First-principles data

crystal, system, functional, remark, thermochemical reaction threshold ΔE(0 K) [eV]
the gas-phase ion-pair formation e⁻ + MgCp(tBu) → MgCp⁻ + tBu⁺ + e⁻, -, ωB97M-V//ωB97X-D3(BJ), not checked against measurements, 7.76
gas-phase dissociative ionization e⁻ + YCl2(NEt2) → YCl2⁺ + NEt2 + 2 e⁻, -, CCSD(T)//ωB97X-D3(BJ), not checked against measurements, 10.56
the gas-phase ion-pair formation e⁻ + La(iPr-fmd)3 → La(iPr-fmd)2⁺ + iPr-fmd⁻ + e⁻, "iPr-fmd: N,N'-diisopropylformamidinato", r2SCAN-D4//ωB97X-D3(BJ), not checked against measurements, 6.85
gas-phase dissociative ionization e⁻ + V(NtBu)I3 → V(NtBu)I2 + I⁺ + 2 e⁻, -, r2SCAN-D4//ωB97X-D3(BJ), "not checked against measurements; the double hybrid and the other functionals disagree; includes a large, rough spin-orbit shift", 12.86
gas-phase dissociative electron attachment e⁻ + S(NMe2)2 → S(NMe2) + NMe2⁻, -, r2SCAN-D4//ωB97X-D3(BJ), not checked against measurements, 1.38
gas-phase dissociative ionization e⁻ + SbH(NEtMe)2 → Sb(NEtMe)2⁺ + H + 2 e⁻, -, CCSD(T)//ωB97X-D3(BJ), not checked against measurements, 8.56
gas-phase dissociative electron attachment e⁻ + BMe3(OMe2) → BMe2(OMe2) + CH3⁻, -, r2SCAN-D4//ωB97X-D3(BJ), not checked against measurements, 3.96
the gas-phase dissociative electron attachment e⁻ + As(NH2)(OtBu)2 → As(OtBu)2 + NH2⁻, -, r2SCAN-D4//ωB97X-D3(BJ), not checked against measurements, 2.37
the gas-phase dissociative electron attachment e⁻ + MgCp(SiMe3) → MgCp + SiMe3⁻, -, B2GP-PLYP-D3(BJ)//ωB97X-D3(BJ), not checked against measurements, 1.67
dissociative ionization of gas-phase SnF4(OH2) by electron impact to give SnF3(OH2)⁺ + F + 2e⁻, -, CCSD(T)//ωB97X-D3(BJ), not checked against measurements, 13.04
gas-phase dissociative electron attachment e⁻ + YCl3(NHMe2) → YCl2(NHMe2) + Cl⁻, -, CCSD(T)//ωB97X-D3(BJ), not checked against measurements, 2.22
gas-phase dissociative electron attachment e⁻ + WCl4(OiPr)2 → WCl4(OiPr) + OiPr⁻, -, ωB97M-V//ωB97X-D3(BJ), not checked against measurements, 1.07
gas-phase dissociative ionization e⁻ + PdCp2 → PdCp⁺ + Cp + 2 e⁻, -, ωB97M-V//ωB97X-D3(BJ), not checked against measurements; a ground state's spin is unsure, 9.30
gas-phase ion-pair formation e⁻ + Sc(NEtMe)2(OH) → Sc(NEtMe)(OH)⁻ (rearranged) + NEtMe⁺ (rearranged) + e⁻, -, PBE0-D3(BJ)//ωB97X-D3(BJ), not checked against measurements, 8.27
gas-phase DEA pathway from CHF2CF2CHF2 to the fragment anion CHF2⁻ and its neutral counterpart CHF2CF2, "parent molecule: 1,1,2,2,3,3-hexafluoropropane", CCSD(T)//ωB97X-D3(BJ), not checked against measurements, 3.30
gas-phase dissociative ionization e⁻ + MoOCl(NEtMe) → MoCl(NEtMe)⁺ (rearranged) + O + 2 e⁻, -, CCSD(T)//ωB97X-D3(BJ), not checked against measurements; some of this molecule's thresholds have a large triples correction; a ground state's spin is unsure, 13.33